First-principles data

Within r²SCAN, orthorhombic Ti5Ru6As (Immm, #71) is found to have a volume of 14.2 Å³ per atom.